First-principles data

Cu2HgSiS2Te2 (P1)
functional: DFT-HSE06
lattice constant a: 5.820 angstrom
lattice parameter b: 5.802 angstrom
c: 6.849 angstrom
density: 5.952 g/cm^3
mean nearest-neighbor separation: 2.352 angstrom
mean Te–neighbor distance (4 nearest neighbors): 2.635 angstrom

L12 InNi3, Cd-on-In substitution, site fraction 1/8
functional: r²SCAN-L
DOS within ~0.4 eV of EF: 0.908 states/eV per atom
near-EF spin polarization: -39.87 %
net magnetic moment of the simulation cell (spin only): 6.704 μB
largest local spin magnetic moment μ_spin: 0.321 μB